Simulation summary

At the PBEsol on r2SCAN+rVV10 geometries level, a Pca2_1 Hf<sub>0.5</sub>Zr<sub>0.5</sub>O<sub>2</sub> (011) slab in vacuum (8 cation layers) (polar c axis, alternating Hf and Zr planes, under -1.5% biaxial strain, clean surfaces) (remark: not checked against measurements; includes the effect of the field from its faces' net charge; it may have no barrier to the lower form; only metastable) shows a (E<sub>slab</sub> − N·E<sub>bulk</sub>)/(2A), with E<sub>bulk</sub> at the same strain as the slab of 1.707 J/m² and an energy difference ΔE relative to the undeformed monoclinic (P21/c) bulk crystal of 554.1 meV per cation.

At the r2SCAN on r2SCAN+rVV10 geometries level, a Pca2_1 HfO<sub>2</sub> (101) slab in vacuum (8 cation layers) (c as the polar axis, uptake of 3 H<sub>2</sub>O per surface in a 36 Å² cell) (remark: not checked against measurements; includes the effect of the field from its faces' net charge; it may have no barrier to the lower form; only metastable) shows a surface excess energy per unit area relative to the parent crystal and gaseous H<sub>2</sub>O at 0 K, averaged over both sides of 0.029 J/m² and an E<sub>rel</sub> w.r.t. monoclinic P21/c bulk and H<sub>2</sub>O(g) at 0 K of 69.9 meV per cation.